Calculated properties

At the mBEEF level, Br substituting for Se in Hf2SnS5Se (space group P3m1) (1 in 4) (remark: doubtful: it includes the strain energy of another functional's geometry) shows a substitution energy E_sub of 0.11 eV. At the r²SCAN level, Li incorporated on the In sublattice in D022 Pd3In (1-in-8 replacement) (remark: doubtful) shows a substitution energy E_sub of 1.30 eV. At the HSE06 level, W incorporated on the Ta sublattice (site 2 of 2) in monoclinic TaSi2C3 (space group Cm, no. 8) (1-in-6 replacement) (remark: doubtful: it includes the strain energy of another functional's geometry) shows a substitution energy E_sub of 1.20 eV. At the BLYP level, Ga substituting for Si in BaSi2 (space group P4332) (1 in 16) (remark: doubtful: it includes the strain energy of another functional's geometry) shows a substitution energy E_sub of -0.31 eV. At the r2SCAN+SOC level, Sr substituting for Ba in BaPt4Si4 (space group I4/m) (1 in 4) (remark: doubtful: it includes the strain energy of another functional's geometry) shows a substitution energy E_sub of 0.04 eV. At the optPBE-vdW level, Au incorporated on the Pd sublattice in tetragonal BaCa3Pd (space group I4mm, no. 107) (1-in-5 replacement) (remark: doubtful: it includes the strain energy of another functional's geometry) shows a substitution energy E_sub of -0.21 eV. According to HSE06, Bi incorporated on the Zr sublattice (12-fold site) in tetragonal Zr5Te4 (space group I4/m, no. 87) (1-in-15 replacement) (remark: doubtful: it includes the strain energy of another functional's geometry) has a substitution energy E_sub of 1.09 eV. At the SevenNet-0 (machine-learned potential) level, Sr substituting for La in Na2LaBiTe4 (space group P2/m) (1 in 4) shows a substitution energy E_sub of 0.68 eV.